First-principles data

At the r2SCAN level, orthorhombic CoNiB [Fmmm] shows a closest B–B contact distance of 2.10 Å, a shortest Ni–B distance of 2.11 Å and a shortest Co–B distance of 2.14 Å.
At the r²SCAN+rVV10 level, orthorhombic BaLaAgTe₂S [Cmcm] shows a shortest Ag–S distance of 2.64 Å, a shortest Ag–Te distance of 2.79 Å, a shortest La–S distance of 2.94 Å and a shortest Ba–S distance of 3.24 Å.
According to r2SCAN, hexagonal Y₃Mg₃Rh₂Zn [P6̄2m] has an ε2^inter(0.5 eV) of 101, an ε2^inter(0.75 eV) of 43, an ε2^inter(1 eV) of 35, an ε2^inter(1.25 eV) of 35, an ε2^inter(1.5 eV) of 28 and an ε2^inter(2 eV) of 19.
At the r²SCAN+rVV10 level, ScInS3 [P21/m] shows an effective mass of holes at 2° to the ab-plane normal of 0.37 m_0, a hole effective mass along b of 2.1 m_0 and a hole effective mass at 2 degrees from the crystallographic a direction of 2.3 m_0.